DFT results

| crystal | case | method | remark | result |
|---|---|---|---|---|
| amorphous HfO2 with 6.7×10¹⁴ OH/cm² | Hf(NO3)4 adsorbed on a full inhibitor layer of (dimethylamino)trimethylsilane (bound by SiMe3(NMe2) + H* → SiC3H9* + C2H7N; 2.5 per nm²), less one molecule per cell,, 1.19 nm² periodic slab, gas held at 10 Pa | transition-state theory on rev-vdW-DF2//r2SCAN+rVV10 | not checked against measurements; one patch of a glass that a learned potential made; with estimated vibrations | lg θeq for molecular adsorption at 250 °C, with no reactions considered -2.2 |
| clean c-TaN(100), distorted | reaction Hf(NMe2)4 → C8H23HfN4* + H* (by C-H scission, on the surface's metal atoms; Hf(NMe2)4 = tetrakis(dimethylamido)hafnium) at a full inhibitor layer of aniline (bound by aniline → C6H6N* + ½ H2; 3.9 per nm²), less one molecule per cell,, 1.54 nm² periodic slab, gas held at 10 Pa | transition-state theory on r2SCAN+rVV10 | not checked against measurements; from a constrained structure, not a true saddle; its electronic state is in doubt; the ideal slab's distortion is peculiar to this cell; with estimated vibrations | log10(k_−1/s⁻¹) for the reverse step at 250 °C -6.9; log10 of the probability of reaction per gas-surface collision at 250 °C -12.3 |